Computed values

## monoclinic HfTaNb$_4$B$_8$ in C2/m
SCAN results
remark: doubtful: it includes the strain energy of another functional's geometry
alloy formation enthalpy from the Immm parent compounds HfNb$_2$B$_4$ and TaNb$_2$B$_4$: -3.098 meV atom⁻¹